Crystal	System	Functional	Remark	Result
bare W(110) surface	reaction Hf(NMe2)4 → Hf(NMe2)3* + NMe2* (Hf(NMe2)4 = tetrakis(dimethylamido)hafnium) at a full inhibitor layer of diethyl sulfide (bound by Et2S → C2H5S* + C2H5*; 2.7 per nm²), slab cell with a surface area of 1.48 nm²	r²SCAN+rVV10	the inhibitors move aside, over an unknown barrier	d(Hf–N) of the reacting pair at the TS 2.83 Å; d(N–W) of the reacting pair at the TS 2.22 Å
NH2/NH-terminated amorphous Si3N4 (4.3 NH2/nm², 4.3 NH/nm²)	reaction [C2H2N3]* + Hf(NMe2)4 → NMe2* + [C2H2N3]Hf(NMe2)3 (Hf(NMe2)4 = tetrakis(dimethylamido)hafnium) at a full inhibitor layer of 1,2,4-triazole (bound by triazole + NH2* → C2H2N3* + NH3; 3.4 per nm²), slab cell with a surface area of 1.16 nm²	r²SCAN+rVV10	one patch of a glass that a learned potential made; the slab has a lower form	transition-state Hf-N distance of the reacting pairs, shorter of the two 2.43 Å; transition-state Hf-N distance of the reacting pairs, longer of the two 2.58 Å; transition-state N-Si distance of the reacting pairs, shorter of the two 1.89 Å; transition-state N-Si distance of the reacting pairs, longer of the two 2.35 Å